Sc4Co3Pt (space group R-3m) was studied in r²SCAN, where its elastic modulus c11 equals 201 GPa, its elastic modulus c12 equals 69.8 GPa, its elastic modulus c13 equals 69.1 GPa, its elastic modulus c33 equals 201 GPa, its elastic modulus c44 equals 66.6 GPa and its elastic modulus c14 equals 0.3 GPa.

Within r²SCAN+U, AgMoF6 (space group P-1) is found to have an elastic modulus c45 of -1.5 GPa, an elastic modulus c46 of -2.6 GPa and an elastic modulus c56 of -3.5 GPa.

Within r²SCAN+rVV10, PdTi2S6 (space group P-1) is found to have an elastic modulus c24 of -5.9 GPa, an elastic modulus c25 of 1.7 GPa, an elastic modulus c26 of 0.4 GPa, an elastic modulus c34 of -20.8 GPa, an elastic modulus c35 of -5.6 GPa and an elastic modulus c36 of 4.1 GPa.

Ba2Au2SnAs (space group P-6m2) was studied in r²SCAN, where its elastic modulus c11 equals 102 GPa, its elastic modulus c12 equals 53.0 GPa, its elastic modulus c13 equals 29.4 GPa, its elastic modulus c33 equals 61.6 GPa and its elastic modulus c44 equals 24.0 GPa.